We ran r2SCAN meta-GGA on AlPO₄ [P6₂22] and found that its ε_misfit on Si(111) (best match with symmetry retained) is 13.2 %, its smallest commensurate supercell area on Si(111) with at most 2% strain is 90 Å², its ε_misfit for the best simple lattice match to Si(111) without symmetry breaking is 24.8 % and its misfit strain for the best simple lattice match to Si(111) is 24.8 %.
We ran r2SCAN+rVV10 with HSE06 band edges on CaI₂(0001) with a rhombohedral InSe(0001) overlayer and found that its valence band discontinuity ΔEv (positive if higher in InSe) is 1.31 eV and its conduction band discontinuity ΔEc (positive if higher in InSe) is -1.85 eV.
We ran r2SCAN+rVV10 on NbTe₂(201̄) on AuZn(110) and found that its interfacial work of separation is 0.861 J/m^2, its minimum atom–atom distance between film and substrate is 2.74 angstrom and its work function of NbTe₂ minus that of AuZn is 0.189 eV.
We ran r2SCAN+rVV10 with HSE06 band edges on a W₀.₇₅Mo₀.₂₅S₂/PtSeS van der Waals heterostructure and found that its conduction band discontinuity ΔEc (positive if higher in W0.75Mo0.25S2) is 0.685 eV.
When WSe2 on GeI2 is calculated with r2SCAN+rVV10 with HSE06 band edges (remark: this method failed a lab check: barrier for holes), the valence band discontinuity ΔEv (positive if higher in GeI₂) is -1.02 eV.
When the junction between In₀.₉₃₇₅Al₀.₀₆₂₅As₀.₈₇₅Sb₀.₁₂₅ and In₀.₆₂₅Al₀.₃₇₅As₀.₈₁₂₅Sb₀.₁₈₇₅ on a (001) GaSb substrate is calculated with HSE06+SOC, the conduction band discontinuity ΔEc (positive if higher in In₀.₆₂₅Al₀.₃₇₅As₀.₈₁₂₅Sb₀.₁₈₇₅) is 0.397 eV, the valence band discontinuity ΔEv (positive if higher in In₀.₉₃₇₅Al₀.₀₆₂₅As₀.₈₇₅Sb₀.₁₂₅) is 0.0638 eV, the computed Eg(In₀.₉₃₇₅Al₀.₀₆₂₅As₀.₈₇₅Sb₀.₁₂₅) is 0.250 eV and the computed Eg(In₀.₆₂₅Al₀.₃₇₅As₀.₈₁₂₅Sb₀.₁₈₇₅) is 0.711 eV.
We ran r2SCAN+rVV10 on InN(101̄0) on Ta₃N₅(110) and found that its interfacial work of separation is 2.64 J/m^2, its minimum atom–atom distance between film and substrate is 2.07 angstrom and its interface dipole barrier is -0.432 eV.
When a LaZn(110) contact on AgGaSe₂(101) is calculated with r2SCAN+rVV10 with HSE06 band edges (remark: this method failed a lab check: a barrier's change between two metals on one substrate), the n-SBH is -0.0233 eV and the p-SBH is 1.41 eV.
We ran r2SCAN meta-GGA on a Pt₃Ca gate electrode on a-Al₂O₃ (remark: a learned potential made the glass) and found that its workfunction of the detached gate metal is 2.70 eV and its work of adhesion Wad for rigid separation is 2.23 J/m^2.
We ran r2SCAN+rVV10 with HSE06 band edges on tetragonal BaTiO₃(100) with a Sr₂Ta₂O₇(010) overlayer, coincidence cell 3 and found that its valence band discontinuity ΔEv (positive if higher in Sr₂Ta₂O₇) is -0.823 eV and its conduction band discontinuity ΔEc (positive if higher in Sr₂Ta₂O₇) is 0.249 eV.
When Zr₂Ni(110) on ZrSi₂(010) is calculated with r2SCAN+rVV10, the interfacial work of separation is 4.53 J/m^2, the minimum atom–atom distance between film and substrate is 2.69 angstrom and the work function of Zr₂Ni minus that of ZrSi₂ is -1.99 eV.
We ran r2SCAN+rVV10 on Y₄C₅(100) on MoO₃(100) (remark: this method failed a lab check: work of separation) and found that its interfacial work of separation is 2.51 J/m^2.
We ran r2SCAN+rVV10 on Pd(111) bonded to HfO₂(111) (baddeleyite structure) (remark: this method failed a lab check: a work of adhesion's change between two substrates) and found that its interfacial work of separation is 1.28 J/m^2, its adhesion energy Wad (capped at twice the metal's surface energy) is 1.28 J/m^2 and its contact angle θ is 109 deg.
We ran r2SCAN+rVV10 on CaS(100) on LaOF(100), coincidence cell 3 and found that its interfacial work of separation is 1.07 J/m^2, its minimum atom–atom distance between film and substrate is 2.43 angstrom and its interface dipole barrier is 1.70 eV.
When BAs(110) with a RbO(001) overlayer is calculated with r2SCAN+rVV10 with HSE06 band edges, the valence band discontinuity ΔEv (positive if higher in RbO) is -0.00385 eV and the conduction band discontinuity ΔEc (positive if higher in RbO) is 1.74 eV.
We ran r2SCAN+rVV10 on CaTe(100) on ScPtSb(100) and found that its interfacial work of separation is 1.40 J/m^2, its minimum atom–atom distance between film and substrate is 2.89 angstrom and its interface dipole barrier is -1.11 eV.
When Nb₂C(100) on Na₂PtO₂(011) is calculated with r2SCAN+rVV10 (remark: this method failed a lab check: work of separation), the interfacial work of separation is 2.36 J/m^2.
When the interface of AlP with GaP (zincblende) is measured, the valence band offset is 0.55 eV (GaP's edge is the higher). We ran HSE06+SOC on GaP/AlP on GaAs0.8125P0.1875(001) and found that its conduction band discontinuity ΔEc (positive if higher in AlP) is -0.372 eV, its valence band discontinuity ΔEv (positive if higher in GaP) is 0.617 eV, its computed Eg(GaP) is 1.72 eV and its computed Eg(AlP) is 1.96 eV.
We ran r2SCAN+rVV10 on Ni₃P(110) on TiO₂(100) (P4₂/mnm) and found that its minimum atom–atom distance between film and substrate is 1.95 angstrom and its interface dipole barrier is -0.577 eV.
When ML MoSi₂N₄ contacted by Mo(110) is calculated with r2SCAN+rVV10, the work of adhesion W_adh for rigid separation is 0.857 J/m^2, the vertical separation dz at the interface is 2.41 angstrom, the WF of the contact is 4.86 eV and the shift of the vacuum level caused by the 2D overlayer is -1.41 eV.
When a LaPd₃(100) contact on IrAs₃(100) is calculated with r2SCAN+rVV10 with HSE06 band edges (remark: this method failed a lab check: a barrier's change between two metals on one substrate), the n-SBH is 1.09 eV and the p-SBH is -0.360 eV.
We ran r2SCAN+rVV10 with HSE06 band edges on GdGaO₃(001) with a Sr₃V₂O₈(011̄2) overlayer (remark: 4f levels left out) and found that its valence band discontinuity ΔEv (positive if higher in Sr₃V₂O₈) is -0.722 eV and its conduction band discontinuity ΔEc (positive if higher in Sr₃V₂O₈) is -1.31 eV.
When Ru(101̄1) on monoclinic ZrO₂(110) is calculated with r2SCAN+rVV10 (remark: this method failed a lab check: work of separation), the interfacial work of separation is 1.92 J/m^2.
We ran r2SCAN+rVV10 with HSE06 band edges on R-3m Sr3P2O8(0001) on P63/mmc WS2(0001) and found that its valence band discontinuity ΔEv (positive if higher in Sr₃P₂O₈) is -0.500 eV and its conduction band discontinuity ΔEc (positive if higher in Sr₃P₂O₈) is 5.53 eV.
When Ga/BP(110) is calculated with r2SCAN with HSE06 band edges (remark: this method failed a lab check: a barrier's change between two contacts on one III–V crystal; this method failed a lab check: a barrier's change between two nitrides or other such compounds on Si or Ge), the n-SBH is 1.46 eV and the p-SBH is 0.490 eV.
We ran HSE06+SOC on Hg0.375Cd0.125Mg0.5Te/Hg0.4375Cd0.5625Te on CdTe(001) and found that its conduction band discontinuity ΔEc (positive if higher in Hg₀.₄₃₇₅Cd₀.₅₆₂₅Te) is -0.480 eV, its valence band discontinuity ΔEv (positive if higher in Hg₀.₃₇₅Cd₀.₁₂₅Mg₀.₅Te) is -0.318 eV, its computed Eg(Hg₀.₃₇₅Cd₀.₁₂₅Mg₀.₅Te) is 1.31 eV and its computed Eg(Hg₀.₄₃₇₅Cd₀.₅₆₂₅Te) is 0.516 eV.
We ran r2SCAN+rVV10 with HSE06 band edges on a Pd₄Se(100) contact on ilmenite-type CaSnO₃(101̄4) (remark: this method failed a lab check: a barrier's change between two metals on one substrate) and found that its n-SBH is 1.50 eV and its p-SBH is 3.30 eV.
When a TiN(100) contact on K₂UO₄(001) is calculated with r2SCAN+rVV10 with HSE06 band edges (remark: this method failed a lab check: a barrier's change between two metals on one substrate), the n-SBH is 0.691 eV and the p-SBH is 2.59 eV.
We ran r2SCAN+rVV10 on GaS on WTeSe and found that its interlayer adhesion energy is 14.9 meV/Å^2, its interfacial distance is 3.51 angstrom and its interfacial dipole step ΔV is -0.0443 eV.
We ran r2SCAN+rVV10 on MgTe(112̄0) on ZnO(112̄0) and found that its interfacial work of separation is 0.947 J/m^2, its minimum atom–atom distance between film and substrate is 1.99 angstrom and its interface dipole barrier is 0.623 eV.
When cubic ZnS(110) with an YF₃(010) overlayer is calculated with r2SCAN+rVV10 with HSE06 band edges, the valence band discontinuity ΔEv (positive if higher in YF₃) is -4.23 eV and the conduction band discontinuity ΔEc (positive if higher in YF₃) is 2.68 eV.
We ran r2SCAN+rVV10 with HSE06 band edges on KZnF₃(110) with an YScO₃(001) overlayer and found that its valence band discontinuity ΔEv (positive if higher in YScO₃) is 2.09 eV and its conduction band discontinuity ΔEc (positive if higher in YScO₃) is 2.01 eV.